First-principles data

| formula | symmetry | functional | formation energy [eV per atom] |
|---|---|---|---|
| orthorhombic Ag2MgSnS4 | Ama2, #40 | SevenNet-l3i5 (machine-learned potential) | -0.54 |